Simulation summary

m-zirconia, platinum-on-zirconium substitution, charge -2, atom: O with 1 Pt at 2.05 Å and 3 Zr at 2.15 to 2.23 Å, 2.1 Å from the defect by r2SCAN meta-GGA => ground-state Bader charge of O -1.23 e, Δq_Bader(O) relative to the pristine bulk 0.13 e
rutile GeO2 in P42/mnm, Y on Ge's site, charge -1, atom: O with 2 Ge at 1.82 Å and 1 Y at 2.13 Å, 2.1 Å from the defect by r2SCAN meta-GGA => ground-state Bader charge of O -1.34 e, Δq_Bader(O) relative to the pristine bulk -0.05 e
alpha-quartz SiO2 in P3221, As on Si's site next to interstitial O, charge -1, atom: O with 1 Si at 1.70 Å and 1 As at 1.79 Å, part of the defect by r2SCAN meta-GGA => ground-state Bader charge of O -1.37 e, Δq_Bader(O) relative to the pristine bulk 0.25 e
amorphous Al2O3 with 7.2 OH per nm², surface O atom (bonded to H and 2 Al; donating an H bond to O; 2.5 Å below the adsorbate-free surface's top heavy atom) beside intact adsorbed GaCl3, coverage 0.90 per nm² by r2SCAN on r2SCAN+rVV10 geometries (remark: one small patch, and a learned potential made the glass; the surface is metastable, as it has a lower form; a bond of the surface opens) => ground-state Bader charge of O -1.59 e, Bader charge of O with the core hole (hole charge included) -0.93 e
cubic indium oxide, bismuth-on-indium substitution, charge +2, on the In site with 6 O at 2.18 Å, atom: O with 1 Bi at 2.12 Å and 3 In at 2.20 to 2.30 Å, 2.1 Å from the defect by r2SCAN meta-GGA => ground-state Bader charge of O -1.21 e, Δq_Bader(O) relative to the pristine bulk 0.08 e
rutile SnO2 in P42/mnm, S on O's site, charge 0, atom: O with 3 Sn at 1.94 to 2.04 Å, 4.2 Å from the defect by r2SCAN meta-GGA => ground-state Bader charge of O -1.28 e, Δq_Bader(O) relative to the pristine bulk 0.01 e
hydroxylated monoclinic HfO2(-111), with 2.3 terminal OH and 2.3 bridging OH per nm², O atom (bonded to H and C; donating an H bond to O) of intact adsorbed tBuCOOH, coverage 0.76 per nm² by r2SCAN on r2SCAN+rVV10 geometries (remark: at best metastable, as a reacted form is lower) => ground-state Bader charge of O -1.24 e, Bader charge of O with the core hole (hole charge included) -0.71 e, adsorbate Bader electron gain in the core-hole state (overstates charge transfer) 0.17
fluorinated wurtzite ZnO(10-10), with 11.9 F per nm², O atom (in CHO2; bonded to C, and to Zn of the surface) of reacted HCOOH (split into CHO2 (on Zn) and H (on O)), coverage 0.75 per nm² by r2SCAN on r2SCAN+rVV10 geometries (remark: the surface is metastable, as it has a lower form; other products may be lower) => ground-state Bader charge of O -1.20 e, Bader charge of O with the core hole (hole charge included) -0.69 e, adsorbate Bader electron gain in the core-hole state (overstates charge transfer) 0.25
amorphous SiO₂ capacitor with Mo(110) electrodes and 1.8 excess O atoms per nm², O atom (bonded to 1 Si at 1.65 Å and 3 Mo at 2.17 to 2.44 Å; 1.5 Å into the amorphous SiO2 from the electrode's outer plane) in a stack by r2SCAN meta-GGA (remark: one small model of the interface; the stack has a lower, rebuilt form) => ground-state Bader charge of O -1.50 e, increase in electron population on the core-hole atom from states within about 1 eV of the Fermi energy -0.01
W(001)/o-Hf₀.₅Zr₀.₅O₂/W(001) capacitor with an excess of 6.0 O/nm², O atom (bonded to 1 W at 1.92 Å and 2 Zr at 2.09 Å; 1.7 Å into the orthorhombic Hf0.5Zr0.5O2 from the electrode's outer plane that the polarization points towards) in a stack by r2SCAN meta-GGA (remark: one small model of the interface; the stack has a lower, rebuilt form) => ground-state Bader charge of O -1.25 e, increase in electron population on the core-hole atom from states within about 1 eV of the Fermi energy -0.02
clean RuAl(110), O atom (bonded to C and Si, and to Ru of the surface) of intact adsorbed SiMe3(OMe), coverage 1.00 per nm² by r2SCAN on r2SCAN+rVV10 geometries (remark: at best metastable, as a reacted form is lower) => ground-state Bader charge of O -1.36 e, Bader charge of O with the core hole (hole charge included) -0.82 e, adsorbate Bader electron gain in the core-hole state (overstates charge transfer) 0.34
clean NiAl(110), O atom (bonded to C; O-C 1.16 Å; one of 2 alike) of intact adsorbed Ni(CO)4, coverage 1.08 per nm² by r2SCAN on r2SCAN+rVV10 geometries (remark: partly dissociated, with a bond stretched by over 18%; at best metastable, as a reacted form is lower) => ground-state Bader charge of O -1.15 e, Bader charge of O with the core hole (hole charge included) -0.75 e, adsorbate Bader electron gain in the core-hole state (overstates charge transfer) 0.98